Computed values

P21/m HfSe3(001) on F-43m SiC(110); r2SCAN+rVV10 with HSE06 band edges; valence band step from SiC to HfSe3 0.277 eV; conduction band step from SiC to HfSe3 -1.12 eV
cubic TiN(100)/tetragonal ThOTe(001) interface; r2SCAN+rVV10; smallest cross-interface atomic separation 2.96 Å; dipole-induced potential shift at the interface -1.76 eV
cubic LuMg(110)/cubic Sc4C3(110) interface; r2SCAN+rVV10; smallest cross-interface atomic separation 2.26 Å
orthorhombic WP2(010) contact to B1 KF(100); r2SCAN+rVV10 with HSE06 band edges (remark: this method failed a lab check: a barrier's change between two metals on one substrate); Schottky barrier to the conduction band 5.15 eV; Schottky barrier to the valence band 3.25 eV
rhombohedral Pd20Te7(10-11) contact to wurtzite-stannite Cu2MgSiS4(110), coincidence cell 2; r2SCAN+rVV10 with HSE06 band edges (remark: this method failed a lab check: a barrier's change between two metals on one substrate); Schottky barrier to the conduction band 2.05 eV; Schottky barrier to the valence band 1.06 eV
tetragonal SnF4(001)/hexagonal WSe2(0001) interface; r2SCAN+rVV10; separation work 0.247 J m⁻²; smallest cross-interface atomic separation 3.07 Å; dipole-induced potential shift at the interface 1.83 eV
hexagonal YSi2(10-10)/cubic FeSi(100) interface; r2SCAN+rVV10 (remark: this method failed a lab check: work of separation); separation work 3.14 J m⁻²
body-centered cubic K(110) contact to zircon-type HfSiO4(100); r2SCAN+rVV10 with HSE06 band edges (remark: this method failed a lab check: a barrier's change between two metals on one substrate); Schottky barrier to the conduction band 1.67 eV; Schottky barrier to the valence band 5.62 eV